We ran r2SCAN with HSE06 band edges on the point defect Al(Ge) in MgAg₂GeO₄ (I-4) (in equilibrium with the competing phases the host would decompose into) and found that its defect formation energy at mid-gap is 1.48 eV.
When the point defect Mn(Ca) in rock-salt CaSe (in the growth environment that most promotes this defect) is calculated with r2SCAN+rVV10 with HSE06 band edges, the defect formation energy at mid-gap is 0.43 eV.